Calculated properties

When interstitial Fe in β-Si3N4 (P63/m) (in its lowest form at each charge) is calculated with HSE06 (remark: the supercell may bias an open shell's anisotropy; not checked against measurements), the gradient of formation energy against tensile biaxial strain, (001) plane, charge +2, p-type limit (EF at VBM) is -85 meV/%, the dE_f/dε for uniaxial stress ∥ [100] (ε > 0 in tension, q = +2, EF = E_VBM, min. over orientations) is -31 meV/% and the strain coefficient of the formation energy (tension positive) for uniaxial loading along [100] with free lateral relaxation, most positive over orientations, charge +2, Fermi level at EV is -15 meV/%.

When oxygen vacancy near the HfO2/GaAs(110) interface (0.8 Å into the amorphous HfO2 from interface 1, the upper (110) face of GaAs against HfO2, at a site bonded to 1 Ga + 2 Hf) is calculated with HSE06 (remark: one site in one model), the net spin magnetic moment in charge state +2 is 0.00 μB and the closest Ga···Hf approach across the vacancy at charge state +2 is 3.80 Å.